DFT results

1. InMn (P4/mmm): MACE-MPA-0 (machine-learned potential) elastic stiffness coefficient c44 50.35 GPa, Poisson's ratio (Voigt–Reuss–Hill average) 0.282, longitudinal acoustic velocity (polycrystalline average) 3.797 km s⁻¹, polycrystalline transverse sound velocity 2.091 km s⁻¹, Debye temperature derived from elastic moduli 265.9 K